Computed values

Experiment gives GaN (P63mc) a = 3.189, c = 5.184 Å (α) and a density of 6.09 g/cm³ (298 K). According to DFT (r2SCAN), wurtzite gallium mononitride has a cell length a of 3.189 Å, a c-axis length of 5.194 Å, a crystal density of 6.080 g/cc, an average nearest-neighbor distance ⟨dNN⟩ of 1.949 Å, a smallest first-neighbour distance of nitrogen of 1.949 Å and a distance from nitrogen to the furthest atom in its first coordination sphere of 1.956 Å. As measured, GaP (F-43m) has a = 5.451 Å (cubic, 300 K) and a density of 4.14 g/cm³ (zincblende, 300 K). At the hybrid DFT (HSE06) level, zinc-blende gallium monophosphide in #216 shows a cell length a of 5.465 Å, a crystal density of 4.098 g/cc, an average nearest-neighbor distance ⟨dNN⟩ of 2.366 Å and a mean interatomic distance between phosphorus and its 4 nearest neighbouring atoms of 2.366 Å. At the DFT (r2SCAN) level, Sc2ZnGeN4 in I-4 shows a cell length a of 4.688 Å, a c-axis length of 9.351 Å, a crystal density of 4.588 g/cc, an average nearest-neighbor distance ⟨dNN⟩ of 1.956 Å, a smallest first-neighbour distance of nitrogen of 1.880 Å and a distance from nitrogen to the furthest atom in its first coordination sphere of 2.100 Å. According to hybrid DFT (HSE06), In₂GaAlAs₃P in #8 (under biaxial strain of -1% in the (001) plane) has a cell length a of 13.55 Å, a b-axis lattice constant of 4.086 Å, a c-axis length of 7.200 Å, a crystal density of 4.916 g/cc, an average nearest-neighbor distance ⟨dNN⟩ of 2.453 Å and a smallest first-neighbour distance of indium of 2.537 Å.